formula  theory  remark  segregation energy relative to the most stable site in bulk Ru (negative = favourable) [eV]
boundary diffusion of Mo in hcp Ru along the (11-23)[1-100] symmetric tilt boundary  DFT (PBEsol)  the same calculation in r2SCAN missed its lab check  -0.38